Calculated properties

gold (space group Fm3̄m), Fᵢ, under 1 bar each of HF and H2, if no compound forms
functional: RPBE on rescaled r2SCAN geometries
remark: not checked against measurements
log10 of the fluorine solubility (atoms per host atom) at 100 °C: -42.4
log10 of the fluorine solubility (atoms per host atom) at 400 °C: -25.3
log10 of the fluorine solubility (atoms per host atom) at 800 °C: -17.3